Compound & Space group & Case & Method & Remark & Result \\
\hline
Ru5Ir & Cmmm & - & r²SCAN & - & density of states within about 0.2 eV of the Fermi level 0.939 states/eV per atom \\
MnNi$_3$Sc$_2$ & Cmmm & under uniaxial strain of +1.6% in the [001] direction, other dimensions fixed & r²SCAN & - & density of states within about 0.2 eV of the Fermi level 0.693 states/eV per atom; spin polarisation near the Fermi level -26.38 %; largest spin moment on one atom 3.783 μB \\
Pt$_2$Se$_3$TaTe$_3$ & Cm & under 8 GPa & rVV10 & - & density of states within about 0.2 eV of the Fermi level 0.503 states/eV per atom \\
rhombohedral P & - & ε_[1$\bar{1}$00] = +1%, uniaxial & PBEsol+D3(BJ) & - & density of states within about 0.2 eV of the Fermi level 0.181 states/eV per atom; mean Fermi velocity 6.273 10⁵ m/s \\
Mo$_8$V & I4/mmm & - & r²SCAN & - & density of states within about 0.2 eV of the Fermi level 0.518 states/eV per atom \\
La2PdZnSb2O2 & P-4m2 & on the lattice of La2PdZnAs2O2 & r²SCAN & - & density of states within about 0.2 eV of the Fermi level 0.396 states/eV per atom \\
TaWNiAl & F-43m & - & rMS-RPBEl & - & density of states within about 0.2 eV of the Fermi level 0.671 states/eV per atom; mean Fermi velocity 2.069 10⁵ m/s \\
CrMn$_3$Mo$_4$ & P4/mmm & same cell size and shape as V$_4$CrMn$_3$ & r²SCAN & - & density of states within about 0.2 eV of the Fermi level 0.918 states/eV per atom \\
LaSiBi2 & P4/mmm & - & GGA-PBEsol & doubtful & density of states within about 0.2 eV of the Fermi level 0.648 states/eV per atom; mean Fermi velocity 6.495 10⁵ m/s \\
AlBa$_3$GeSn$_2$ & Imm2 & - & r2SCAN+D3(BJ) & - & density of states within about 0.2 eV of the Fermi level 0.462 states/eV per atom \\
Ag$_2$La$_4$MgZn & R$\bar{3}$m & ε_[0001] = -0.5%, uniaxial & HSE06 & - & density of states within about 0.2 eV of the Fermi level 0.926 states/eV per atom; energy relative to the unstrained cell 0.151 meV/atom; uniaxial stress, positive in tension -0.347 GPa \\
C$_2$MoSi & P$\bar{4}$m2 & under 2.5 GPa & GGA-PBEsol & - & density of states within about 0.2 eV of the Fermi level 0.670 states/eV per atom; mean Fermi velocity 3.935 10⁵ m/s \\
Co$_4$NiRuTa$_4$ & P4/mmm & - & r²SCAN & - & density of states within about 0.2 eV of the Fermi level 0.589 states/eV per atom; spin polarisation near the Fermi level 25.31 %; largest spin moment on one atom 1.637 μB \\
Co5Ni4 & I4/mmm & +0.75% shear strain between [001] and [110] & BEEF-vdW & - & density of states within about 0.2 eV of the Fermi level 1.003 states/eV per atom; spin polarisation near the Fermi level -71.34 %; largest spin moment on one atom 1.660 μB \\
Fe$_4$Pd$_3$Pt$_2$ & Imm2 & - & r²SCAN & - & density of states within about 0.2 eV of the Fermi level 0.643 states/eV per atom; spin polarisation near the Fermi level -51.88 %; largest spin moment on one atom 3.302 μB \\
Co$_2$NiPtTi$_2$W$_2$ & Cmmm & +1% biaxial strain parallel to (001), zero out-of-plane strain & mBEEF & - & density of states within about 0.2 eV of the Fermi level 0.897 states/eV per atom \\